Simulation summary

r²SCAN gives Ti2RhPdAl2 (P-6m2) a net magnetization of 0.0 μB per atom.

r2SCAN+U+rVV10 gives Au2VBr6 (C2/c) a net magnetization of 0.1 μB per atom.